compound & system & functional & remark & C 1s core-level shift vs. C bonded to 2 H, C and Al in gas-phase Al(C2H5)3 [eV] & C 1s initial-state shift vs. C bonded to 2 H, C and Al in gas-phase AlEt3 [eV] & ΔE$_{FS}$, final-state C 1s shift relative to C with 2 H, C and Al neighbours in free triethylaluminium [eV] \\
\hline
Si$_{0.5}$Ge$_{0.5}$(100)-2×1 with 1 ML of Cl (one on every dimer atom) & C atom (in C4H10Al; bonded to 2 H, C and Al; one of 2 alike) of reacted AlEt3 (split into C4H10AlCl (with Cl from the slab, with no bond to the surface) and C2H5 (on Si)), coverage = 0.82/nm2 & r2SCAN ΔSCF on r2SCAN+rVV10 geometries & not checked against measurements; one random arrangement of the alloy; other products may be lower & -1.01 & 0.19 & -1.20 \\